r2SCAN on HSE06 geometries gives the v_Si–Sb_Si complex in diamond cubic elemental silicon [Fd-3m] (charge -2, spin 1/2, about D3d symmetry, nucleus: Si with 4 Si at 2.36 to 2.37 Å, 6.06 Å from the atom with the most spin, mean of 6 alike) (remark: probably depends on the cell's size; sensitive to the k-mesh; the isotropic part lacks core polarization) an isotropic part of the ²⁹Si hyperfine tensor of -9.89 MHz and a ²⁹Si dipolar hyperfine coupling T (A∥ = a_iso + 2T) of -0.92 MHz.
PBEsol on HSE06 geometries gives the point defect Ti_Si in 4H-carborundum (4H polytype, charge -1, spin 1/2, on the quasi-cubic site of Si, about C1 symmetry, nucleus: Si with 4 C at 1.84 to 1.90 Å, 3.18 Å from the atom with the most spin, the lower in isotropic coupling's size of 2 such) (remark: not fully relaxed; sensitive to the k-mesh; the isotropic part lacks core polarization) an isotropic part of the ²⁹Si hyperfine tensor of -18.3 MHz and a ²⁹Si dipolar hyperfine coupling T (A∥ = a_iso + 2T) of -0.99 MHz.
DD-PBE0 on HSE06 geometries predicts that the C_Si–B_Si complex in quartz (silicon(IV) oxide) [P3221] (charge 0, spin 1/2, about C1 symmetry, nucleus: Si with 4 O at 1.61 to 1.62 Å, 4.08 Å from the atom with the most spin) (remark: the isotropic part lacks core polarization) has an isotropic part of the ²⁹Si hyperfine tensor of -3.27 MHz and a ²⁹Si dipolar hyperfine coupling T (A∥ = a_iso + 2T) of -0.61 MHz.
r2SCAN on HSE06 geometries predicts that the C_Si–B_Si complex in beta-trisilicon tetranitride (charge 0, spin 1/2, about C1 symmetry, nucleus: Si with 4 N at 1.72 to 1.73 Å, 1.72 Å from the atom with the most spin, the lower in isotropic coupling's size of 2 such) (remark: the isotropic part lacks core polarization) has an isotropic part of the ²⁹Si hyperfine tensor of 30.9 MHz and a ²⁹Si dipolar hyperfine coupling T (A∥ = a_iso + 2T) of 0.68 MHz.